First-principles data

compound & symmetry & case & theory & result \\
\hline
monoclinic BiSbSe$_2$Te & P2/m & nanosheet, 2 layers & HSE06@PBE & IP 5.46 eV \\
trigonal gallium aluminum nitride (GaAlN$_2$) & P3m1 & point defect Sc$_{\mathrm{Al}}$ (site 2 of 2), 1 in 8 & PET-MAD-S 1.6 (machine-learned potential) & ΔE$_{sub}$ -0.03 eV \\